Formula; Symmetry; Method; Remark; Result
La3ScSb3; I4/mmm, No. 139; r²SCAN+rVV10; the magnetic order is undecided; total magnetic moment per atom 0.00 μB/atom
Li3Y2IrI4; R-3m, No. 166; r²SCAN+rVV10; -; volume per atom 26.9 Å^3/atom
La4Ti3O12; R-3, No. 148; r²SCAN; -; ΔH_f -3.65 eV atom⁻¹
ScTiN2; I41/amd; anisotropic Eliashberg theory in PBEsol; -; T_c obtained by solving the anisotropic Eliashberg equations 3.6 K
Ca7Al5Si5H3; P-6m2, No. 187; r²SCAN; -; "site magnetic moment (max.) 0.07 μ_B; net magnetization 0.02 T; magnitude of the spin polarisation P at the Fermi energy 2 %"
half-Heusler ZrPdBi; -; r²SCAN, for the best-conducting or the mean polarisation; -; E_pl of the lowest plasmon mode (best-conducting or average polarization) 13.08 eV
LuNiCd5; Cmcm, No. 63; r²SCAN; -; "mass per unit volume 9.11 g cm⁻³; energy relative to the most stable decomposition products 18 meV per atom; energy of cohesion 2.21 eV atom⁻¹; electronic density of states at the Fermi level N(E_F) 0.39 per eV per atom"
CsAgCl2; Cmcm; r²SCAN, of the electrons alone, at long wavelengths; -; "refractive index 1.761; refractive index anisotropy (Δn) 0.022"
Cs2O2; Immm, No. 71; r²SCAN with independent particles and HSE06's gap; -; "ion-clamped dielectric constant within the independent-particle approximation (IPA) 2.98; ν_d 24.9; polarization anisotropy of the absorption onset 0.62 eV; maximum theoretical power conversion efficiency (PCE) of a solar absorber layer 500 nm thick 1.5 %; α at λ = 589 nm 0.00 per μm"
Ba2YPO6; Fm-3m, No. 225; r²SCAN; -; high-frequency dielectric constant 4.14
LiAg2; I4/mmm; phonons alone in PBEsol, at 300 K; -; electron MFP at room temperature 24.5 nm
TlBaSe2; I-42m, No. 121; r²SCAN+rVV10; without LO-TO splitting; highest Γ-point phonon frequency 160 cm⁻¹